Simulation summary

When Si-O bond breaking by H₃PO₄(aq) in SiO₂ modeled as a Si(OH)₃-OSi(OH)₃ cluster (no further explicit waters, etchant at 1 mol/L, associative path) is calculated with LC-ωPBE-D3(BJ)/SMD//B3LYP-D4 (remark: this method missed its lab check; the vibrations don't confirm a saddle), the G(TS2) − G(separated reactants) for the Si–O bond-breaking step at 25 °C is 67.2 kJ mol⁻¹.

We ran r2SCAN-D4/SMD//B3LYP-D4 on Si-O bond breaking by H₃PO₄(aq) in SiO₂ modeled as a Si(OH)F₂-OSiH₃ cluster (4 additional explicit water molecules, 1 M etchant, associative mechanism) (remark: this method missed its lab check; in ωB97M-V/SMD it lies below a neighboring minimum, so is no barrier from that side) and found that its G_rel of the 2nd TS (H transfer, 25 °C, reference: reactants at infinite separation) is 29.0 kJ mol⁻¹.

When In-P bond breaking by HF(aq) in InP modeled as an InCl₂(H₂O)-PH₂ cluster (with 3 extra explicit water molecules and 1 M etchant, route where the new group first attaches to the metal) is calculated with ωB97M-V/SMD//B3LYP-D4 (remark: this method missed its lab check; no saddle was found, so a constrained structure stands in for it; includes the metal's uptake of water; the metal may hold too few waters), the Gibbs energy at 25 °C of the second transition state, where the indium–fluorine bond forms, referenced to infinitely separated reactants is 51.3 kJ mol⁻¹.

We ran ωB97M-V/SMD//B3LYP-D4 on Si–N bond cleavage in Si(NH₂)₃-NH₂ (silicon nitride cluster model) via acid hydrolysis with aqueous H₃O⁺ (6 additional explicit water molecules, 1 M etchant, associative mechanism) (remark: this method missed its lab check; in ωB97M-V/SMD it lies below a neighboring minimum, so is no barrier from that side) and found that its G_rel of the 2nd TS (H transfer, 25 °C, reference: reactants at infinite separation) is -19.6 kJ mol⁻¹ and its ΔG(separated reactants → TS3) at 25 °C with 2 H transfers in TS3 is -16.8 kJ mol⁻¹.

We ran PBE0-D3(BJ)/SMD//B3LYP-D4 on titanium–oxygen bond rupture by the combined action of HF and H₃O⁺ in water for the Ti(OSiH₃)₂(OH)–OSiH₃ cluster representing titanium silicate (explicit solvation by 3 extra waters, 1 molar etchant in preassociated form, bond from metal to entering group formed first) (remark: this method missed its lab check; in ωB97M-V/SMD it lies below a neighboring minimum, so is no barrier from that side; includes the metal's uptake of water; the metal may hold too few waters; forms with a further bridge, which can be much lower, were left out) and found that its G_rel of the 2nd TS (H transfer, 25 °C, reference: reactants at infinite separation) is -16.2 kJ mol⁻¹.

When Al-Sb bond breaking by H₃PO₄(aq) in AlSb modeled as an Al(OH)₂(H₂O)-SbH₂ cluster (with 3 extra explicit water molecules and 1 M etchant, route where the new group first attaches to the metal) is calculated with r2SCAN-D4/SMD//B3LYP-D4 (remark: this method missed its lab check; includes the metal's uptake of water; the metal may hold too few waters), the G(TS2) − G(separated reactants) for the Al–Sb bond-breaking step at 25 °C is -25.5 kJ mol⁻¹, the Gibbs energy of the second intermediate relative to the separated reactants (with the bond broken and a new group other than water on the metal, 25 °C) is -61.9 kJ/mol and the ΔG(separated reactants → H-transfer TS3) at 25 °C is -66.8 kJ mol⁻¹.

We ran PBE0-D3(BJ)/SMD//B3LYP-D4 on Ge-O bond breaking by H₃PO₄(aq) in GeO₂ modeled as a Ge(OH)₃-OGe(OH)₃ cluster (1 explicit waters beyond the reactants, c(etchant) = 1 mol/L, associative) (remark: this method missed its lab check; in ωB97M-V/SMD it lies below a neighboring minimum, so is no barrier from that side) and found that its G_rel of the 2nd TS (H transfer, 25 °C, reference: reactants at infinite separation) is 9.0 kJ mol⁻¹ and its ΔG(isolated reactants → Ge–O cleavage TS4) at 25 °C is 21.1 kJ mol⁻¹.

When the aqueous cleavage of the Sn-O bond of Sn(OH)3-OSn(OH)2CH3 (a cluster model of a tin-oxo resist) by H2O2 (keeping its O-O bond) (with 3 extra explicit water molecules and 1 M etchant, route where the new group first attaches to the metal) is calculated with r2SCAN-D4/SMD//B3LYP-D4 (remark: this method missed its lab check; in ωB97M-V/SMD it lies below a neighboring minimum, so is no barrier from that side; includes the metal's uptake of water; the metal may hold too few waters; forms with a further bridge, which can be much lower, were left out), the G_rel of the 2nd TS (H transfer, 25 °C, reference: reactants at infinite separation) is -67.8 kJ mol⁻¹.

When Si–Cl bond scission by HF₂⁻(aq) in the Si(SiH₃)₃–Cl cluster representing a halogen-etched Si surface (no further explicit waters, etchant at 1 mol/L, associative path) is calculated with DLPNO-CCSD(T)/CBS//B3LYP-D4 plus ωB97M-V/SMD solvation (remark: this method missed its lab check; no saddle was found, so a constrained structure stands in for it; with so few waters the separated reactants lie too high, so the etchant seems too reactive), the G(TS2) − G(separated reactants) for the Si–Cl bond-breaking step at 25 °C is -18.8 kJ mol⁻¹.

We ran PBE0-D3(BJ)/SMD//B3LYP-D4 on the rupture of the Si–N linkage of Si(OH)F₂-NHSiH₃, a molecular model of silicon nitride, by HF together with HCl in aqueous medium (3 additional explicit water molecules, 1 M preassociated etchant, associative pathway) (remark: this method missed its lab check; no saddle was found, so a constrained structure stands in for it) and found that its G(TS2) − G(separated reactants) for the Si–N bond-breaking step at 25 °C is -3.7 kJ mol⁻¹.

We ran LC-ωPBE-D3(BJ)/SMD//B3LYP-D4 on the HF₂⁻ etching step on Si(OH)₂-O in the Si(OH)₂O(SiH₂O)₄ ring model of SiO₂, cleaving its Si-O bond in water (3 additional explicit water molecules, 1 M etchant, associative mechanism) (remark: this method missed its lab check; no saddle was found, so a constrained structure stands in for it) and found that its ΔG‡ of the second TS (Si–O scission with H transfer, 25 °C) measured from the separated reactants is 45.7 kJ mol⁻¹.

When the aqueous cleavage of the Si-Ge bond of SiH(GeH3)(OH)-GeH3 (a cluster model of SiGe) by water (helped by NH3) (3 further explicit waters, etchant at 1 mol/L, associative path) is calculated with r2SCAN-D4/SMD//B3LYP-D4 (remark: this method missed its lab check; in ωB97M-V/SMD it lies below a neighboring minimum, so is no barrier from that side), the G(TS2) − G(separated reactants) for the Si–Ge bond-breaking step at 25 °C is 36.2 kJ mol⁻¹.